Calculated properties

Task: estimate the r2SCAN+rVV10 result for Sr9As4S15 (R3m).
Answer: energy above hull 0.0 meV/atom, cohesive energy 4.39 eV/atom and density 3.63 g/cm³